Computed values

DFT (r2SCAN) predicts that S at the coincidence interface of Cu(111) with W(110) (most stable site, one solute atom per 1.11 nm², matched at 10:8 surface cells, rotated by 5.3°, W strained by -0.3% and -2.3%) (remark: an idealized interface, with no sites tried inside the W) has a shortest S-Cu distance from the solute of 2.35 Å, a shortest S-W distance from the solute of 2.46 Å, a Bader charge of the S solute of -0.86 e and a S solute Voronoi volume of 12.5 Å³.